First-principles data

Fe3Al2 (Fdd2), (010) surface, 9.2 Å film by r²SCAN => total magnetic moment per atom 1.4 μB/atom
CrPS₃Te (C2/m, No. 12) by r2SCAN+rVV10 => total magnetic moment per atom 0.5 μB/atom
Fe₂Pt₃Ni (110) surface (P4/mmm, No. 123), 5.7-Å-thick slab by r²SCAN => total magnetic moment per atom 1.5 μB/atom
FeIr₂Rh, (100) thin film, ~8 Å thick ({110} of the parent tetragonal lattice) by LDA => total magnetic moment per atom 0.7 μB/atom